First-principles data

PBEsol predicts that the lutetium yttrium nickel silicide LuYNi₄Si₄ (C2/m, #12) (biaxial ε∥ = -0.75%, (001) plane) has an atomic volume of 14.2 Å^3/atom.
PET-MAD-S 1.6 (machine-learned potential) predicts that GeSiCSn (Pmm2, #25) (at 8 GPa) has an atomic volume of 16.8 Å^3/atom.
PET-OMat-S (machine-learned potential) gives Mg4Bi2Se (P4/mmm) an atomic volume of 29.1 Å^3/atom.
vdW-DF2 gives Si₂GeO₆ (C2, #5) an atomic volume of 13.2 Å^3/atom.